Computed values

Calculations on Ti3Ta2Al11 (space group P4mm, #99) with DFT (PBEsol) yield a volume of 15.6 Å³ per atom.

Calculations on a 2D form of WReO6 (both in-plane lattice constants changed by +4.8%) with DFT (r2SCAN) yield an energy relative to the unstrained cell of 80.27 meV/atom and a mean in-plane stress, positive in tension of 13.91 N/m.